DFT results

Ga6InCu4Ni4Nb (space group P-43m, No. 215) / HSE06 hybrid DFT / calculated band gap: 0.00 eV
MgSm2SiO6 (space group P21/c, No. 14) / r2SCAN meta-GGA (remark: 4f levels left out) / calculated band gap: 5.33 eV